DFT results

Within PBEsol, PdPtSbBi (space group P3m1) is found to have an energy of formation of -0.4 eV per atom. Within revPBE, orthorhombic PtPdGeSi (space group Pmc21, no. 26) (-0.8% uniaxial strain along [001]) is found to have a calculated band gap of 0.0 eV. 1T-PtSe2 (space group P-3m1) (at 2 GPa) was studied in TPSS, where its density of states within about 0.2 eV of the Fermi level equals 0.231 states/eV per atom. Within PBEsol, a 2D sheet of HfTaSe4 (+2% uniaxial strain in its plane, at right angles to a shortest lattice vector, other dimensions held) is found to have a work function of 4.9 eV. antiperovskite Fe3PdN (+2.4% biaxial strain in the (001) plane) was studied in PBE, where its net moment equals 1.7 μB per atom. monoclinic HfO2 (+3% biaxial strain in the (001) plane) was studied in PBEsol (remark: doubtful), where its hole mass (harmonic mean over directions) equals 2.574 m_e. L12 TaIr3 was studied in PET-OMAD-S (machine-learned potential), where its shear modulus (Hill average) equals 205.4 GPa, its Young's modulus (Hill average) equals 508.5 GPa, its elastic constant C11 equals 528.2 GPa, its elastic constant C12 equals 220.5 GPa, its elastic constant C44 equals 249.3 GPa and its Poisson's ratio (Hill average) equals 0.238. Within PBEsol, cubic AgAu2Sn (space group F-43m, no. 216) (remark: without LO-TO splitting) is found to have a top optical phonon of 122 cm⁻¹.